| Compound | Case | Functional | Remark | ¹⁷O QCC (C_Q) [MHz] |
|---|---|---|---|---|
| low-density a-InGaZnO4 model with ρ = 5.53 g·cm⁻³ | O atom (bonded to 2 Ga and 1 Zn at 1.82 to 2.07 Å), undefected host, quenched structure no. 2 | LAK on r2SCAN geometries | such values missed their lab check; a learned potential made the glass | -5.00 |